DFT results

Y5Rh6Zn (Immm)
functional: DFT-r2SCAN
L*: 74
a*: 4
b* value: 13
CIE 1976 a,b chroma: 13

K4Ag3O6 (C2/m)
functional: DFT-r2SCAN
⟨q_Bader⟩(K): 0.84 e
⟨q_Bader⟩(Ag): 0.94 e
⟨q_Bader⟩(O): -1.03 e

PaReAl2 (P2_1/m)
functional: DFT-r2SCAN
Pa 6d electron count per atom (filled states): 3.3
occupied Pa 6d band centre relative to EF: -3.19 eV
Pa 5f electron count per atom (filled states): 1.7
occupied Pa 5f band centre relative to EF: -1.38 eV
Re 5d electron count per atom (filled states): 6.1
occupied Re 5d band centre relative to EF: -2.52 eV

YMgB4 (Pbam)
functional: DFT-r2SCAN
L*: 67
a*: 1
b* value: 4
CIE 1976 a,b chroma: 4